{"compound": "GeS2", "space_group": "Fdd2", "system": "Te substituting for Ge (site 2 of 2), 1 in 12", "method": "r2SCAN", "substitutional energy [eV]": 2.26}
{"compound": "BaIrNiSi2", "space_group": "I-4m2", "system": "Co substituting for Ni, 1 in 5", "method": "LDA", "remark": "doubtful: it includes the strain energy of another functional's geometry", "substitutional energy [eV]": -0.15}
{"compound": "monoclinic VSbO5", "space_group": "C2/c, no. 15", "system": "Bi dopant on a Sb site, sublattice concentration 1/4", "method": "r2SCAN+D3(BJ)-ATM", "substitutional energy [eV]": 2.59}
{"compound": "monoclinic Li2In2STe3", "space_group": "C2, no. 5", "system": "Bi dopant on a Te site (site 1 of 2), sublattice concentration 1/12", "method": "optB88-vdW", "remark": "doubtful: it includes the strain energy of another functional's geometry", "substitutional energy [eV]": 1.58}
{"compound": "tetragonal TiPd2", "space_group": "I4/mmm, no. 139", "system": "Na dopant on a Ti site, sublattice concentration 1/9", "method": "PBEsol", "substitutional energy [eV]": 2.91}
{"compound": "Nb3Al2C", "space_group": "P4132", "system": "Se substituting for C, 1 in 4", "method": "r2SCAN+rVV10", "remark": "doubtful: it includes the strain energy of another functional's geometry", "substitutional energy [eV]": 1.57}
{"compound": "trigonal TiMo3Si2C6", "space_group": "P3m1, no. 156", "system": "Zr dopant on a Ti site, sublattice concentration 1/4", "method": "PET-OMat-S (machine-learned potential)", "substitutional energy [eV]": 0.52}
{"compound": "orthorhombic AlGa", "space_group": "Amm2, no. 38", "system": "Mg dopant on an Al site (next to 8 Al and 2 Ga), sublattice concentration 1/15", "method": "r2SCAN", "substitutional energy [eV]": 0.00}
{"compound": "hexagonal YCu2Zn3", "space_group": "P6/mmm, no. 191", "system": "Au dopant on a Cu site, sublattice concentration 1/12", "method": "r2SCAN", "substitutional energy [eV]": -0.55}
{"compound": "β-iron disilicide", "system": "Cr dopant on a Fe site (site 2 of 2), sublattice concentration 1/8", "method": "vdW-DF2", "substitutional energy [eV]": 1.26}
{"compound": "rhombohedral CdInSbSe", "space_group": "R3m, no. 160", "system": "Zn dopant on a Cd site, sublattice concentration 1/7", "method": "r2SCAN+SOC", "remark": "doubtful: it includes the strain energy of another functional's geometry", "substitutional energy [eV]": 0.17}
{"compound": "orthorhombic Zr3Ni", "space_group": "Cmcm, no. 63", "system": "Zn dopant on a Ni site, sublattice concentration 1/6", "method": "SevenNet-0 (machine-learned potential)", "substitutional energy [eV]": 0.60}